Computed values

| Formula | Space group | Case | Functional | Result |
|---|---|---|---|---|
| RbCa<sub>2</sub>Cl<sub>5</sub> | Immm, No. 71 | at 6 GPa | r2SCAN+D3(BJ) | calculated smallest direct gap 4.967 eV |
| TaPd<sub>2</sub>P<sub>2</sub> | P-3m1, No. 164 | lattice fixed to that of ZrPd<sub>2</sub>P<sub>2</sub> | HISS | DOS near E<sub>F</sub> (about ±0.2 eV) 0.346 states/eV per atom |